Co2AlGe2, (0001) slab, film thickness ~9 Å, plane indexed on the ordered lattice, Sn replacing the outermost Ge atoms / SCAN+rVV10 (remark: doubtful) / workfunction 4.3 eV
full-Heusler ScAu2Al, (110) surface, 11.5 Å slab / rev-vdW-DF2 / workfunction 4.2 eV
Ti5Ta in P-62m, (10-10) surface, 4.3 Å film / DFT-PBEsol / workfunction 3.4 eV
Ti2Co2Pd in P4/mbm, (101) surface, 9.3 Å slab / DFT-PBEsol / workfunction 4.0 eV
Pd2PtGe2 in Cmc21, (010) surface, 13.6 Å slab / vdW-DF-cx / workfunction 4.5 eV
VCr2Pt8 in Immm, (001) surface, 17.3 Å film / DFT-r2SCAN / workfunction 4.9 eV
Pd5Al6 in C2/m, (110) surface, 11.0 Å slab / r²SCAN+rVV10 / workfunction 4.4 eV
SrAg2Bi2 in P4/nmm, (100) surface, 9.5 Å slab / DFT-HSE06 / workfunction 3.9 eV
YCoAl2, (001) film, about 14 Å thick, with Ge for the outermost Al / DFT-HSE06 / workfunction 4.3 eV
hR24-tungsten triboride in R-3m, (10-10) surface, 7.5 Å slab / mBEEF / workfunction 5.6 eV
plutonium tribromide in Cmcm, ultrathin sheet, 2-layer slab / rVV10 (remark: doubtful) / workfunction 5.7 eV
Ta2Mo5 in R-3m, (0001) surface, 6.4 Å slab / DFT-r2SCAN / workfunction 4.0 eV
TiMo6 in Fmmm, (001) surface, 15.4 Å film / DFT-PBEsol / workfunction 4.6 eV
RuAl6Si2 in P-62m, (10-10) surface, 5.8 Å film / DFT-HSE06 / workfunction 4.0 eV
In2Al in Fddd, (010) surface, 9.7 Å film / r²SCAN+rVV10 / workfunction 4.1 eV
Ca3Y in P4/nmm, (100) surface, 9.4 Å slab / WC / workfunction 1.6 eV
Y2NiZn, (110) slab, ~10 Å thick / BEEF-vdW / workfunction 3.4 eV
NbPdSi in Pnma, (110) surface, 8.1 Å slab / HISS / workfunction 4.1 eV
TiTaW2 in F-43m, (110) surface, 11.2 Å slab / AM05 / workfunction 4.2 eV
CaZrP2, (11-20) slab, film thickness ~9 Å, plane indexed on the ordered lattice, Ba replacing the outermost Ca atoms / optB88-vdW / workfunction 3.0 eV
HfMoN2 in Pnma, (100) surface, 10.9 Å film / DFT-PBEsol / workfunction 4.5 eV
HfNb2P in Cmcm, (010) surface, 9.8 Å slab / DFT-HSE06 / workfunction 3.7 eV
TaMo5 in P-3m1, (10-10) surface, 7.7 Å film / DFT-r2SCAN / workfunction 4.2 eV
CaLa2Zn in P4mm, (110) surface, 5.2 Å slab / v2-sregTM / workfunction 2.9 eV